Calculated properties

## fcc Pt, under biaxial strain of +1.6% in the (001) plane
GGA-PBE results
electronic DOS in a window of about ±0.2 eV centered on the Fermi energy: 1.879 states/eV per atom
average v_F: 4.066 10⁵ m/s
E_strained − E_unstrained: 4.829 meV/atom
⟨σ_∥⟩ (tension positive): 3.120 GPa

## FeMnNi (No. 107)
GGA-PBEsol results
remark: not the ground state
electronic DOS in a window of about ±0.2 eV centered on the Fermi energy: 1.430 states/eV per atom
average v_F: 2.261 10⁵ m/s
spin polarization near E_F: 40.52 %
highest spin moment of any atom: 2.219 μ_B

## SrAuSi3 (No. 107), (001) plane strained biaxially by +2.25%, remaining dimensions unchanged
revPBE+D3(BJ) results
electronic DOS in a window of about ±0.2 eV centered on the Fermi energy: 0.270 states/eV per atom
⟨σ_∥⟩ (tension positive): 4.142 GPa

## Sn3Ge2C (No. 156), (0001) plane strained biaxially by -3.6%, remaining dimensions unchanged
PBEsol+SOC results
electronic DOS in a window of about ±0.2 eV centered on the Fermi energy: 0.298 states/eV per atom